Calculated properties

Q: What does PBEsol (partly with r2SCAN force constants) + T-matrix and Boltzmann transport give for an Ir dopant on a C site in 3C-SiC (charge +1, no free-carrier scattering, 1e20 defects/cm³) (remark: the same calculation in r2SCAN missed its lab check on dopants that give free carriers; the defect's scattering is probably a little low; from a small supercell, whose images affect the defect strongly)?
A: The lattice thermal conductivity at 300 K (with only the defect's force-constant change) is 271 W/(m K).